Simulation summary

[WC] CsCl-type LaMg: N(E) within ~0.2 eV of EF = 1.062 states/eV per atom, mean magnitude of the group velocity on the Fermi surface = 3.403 10⁵ m/s
[N12] Co2TiZr in Fm-3m, cubic, (111)-plane biaxial strain: -2.4%: N(E) within ~0.2 eV of EF = 1.259 states/eV per atom, mean magnitude of the group velocity on the Fermi surface = 2.673 10⁵ m/s, largest single-site spin moment (m_max) = 0.000 μB, strain energy = 1.982 meV atom⁻¹, average of the two in-plane principal stresses (tension taken as positive) = 0.423 GPa
[r²SCAN] U2N2Te in I4/mmm, tetragonal, strained +5.4% in shear between [100] and [001]: N(E) within ~0.2 eV of EF = 0.504 states/eV per atom, degree of spin polarisation around EF = 100 %, largest single-site spin moment (m_max) = 1.971 μB
[HSE06+D3(BJ)] Al3BN2Sb2 in Pm, on the lattice of Ga3BN2Sb2: N(E) within ~0.2 eV of EF = 0.196 states/eV per atom
[r²SCAN] Al4Ti3 in I4/mmm, tetragonal: N(E) within ~0.2 eV of EF = 0.699 states/eV per atom
[HSE06] Bi2Hg3KRb2 in R-3m, rhombohedral: N(E) within ~0.2 eV of EF = 0.588 states/eV per atom
[BEEF-vdW] Sr2Mn4GaSi3 in Amm2: N(E) within ~0.2 eV of EF = 0.560 states/eV per atom, degree of spin polarisation around EF = -25.14 %, largest single-site spin moment (m_max) = 2.220 μB
[r²SCAN] Al2NiRu2 in I4mm, tetragonal, uniaxial strain ∥ [001]: -1.2%: N(E) within ~0.2 eV of EF = 0.982 states/eV per atom, strain energy = 1.158 meV atom⁻¹, uniaxial stress (tension positive) = -2.252 GPa